Calculated properties

formula  system  method  remark  result
amorphous InGaO_x (In/Ga = 3/1)  O atom (bonded to 3 In; to 4 In without the defect; 2.96 Å from the defect) at interstitial H (charge -1; as H on metal; nearest metals In at 1.8 Å, In at 2.0 Å, Ga at 2.4 Å, In at 2.9 Å and In at 3.5 Å)  LAK on r²SCAN geometries  such values missed their lab check; a learned potential made the glass; usually not the lowest form at this charge; includes a lasting rearrangement of the glass; the sign means little, as η is near 1  ¹⁷O quadrupolar coupling constant C_Q -2.22 MHz
pristine Ru(0001)  Cl atom (in C3H7Cl2Si; bonded to Si, and to Ru of the surface; one of 2 alike) of reacted Si(nPr)Cl3 (split into C3H7Cl2Si (on Ru) and Cl (on Ru)), surface coverage 0.99 nm⁻²  r²SCAN ΔSCF on r²SCAN+rVV10 geometries  its lab check passed, but had no case like this; other products may be lower  Cl 2p3/2 core-level binding energy relative to E_F (calibrated against one experimental peak) 199.14 eV
reaction CF3Br(g) + e⁻ → CF3(g) + Br⁻(g)  -  ωB97M-V//ωB97X-D3(BJ)  not checked against measurements  0 K thermochemical threshold energy -0.25 eV
loss of Cl from Al(CH3CH(CH2)CH3)3Cl* to form Al(CH3CH(CH2)CH3)3* + Cl* on the NiAl(110) facet with a mixed aluminum–nickel top layer  -  rev-vdW-DF2  -  aluminum-chlorine distance in the activated complex (bond being broken) 4.03 angstrom; ν‡ (magnitude of the imaginary frequency, fixed slab) 15 cm-1; q_Bader(ads) at the TS -0.88 e; ZPE(TS) − ZPE(reactant state) -0.02 eV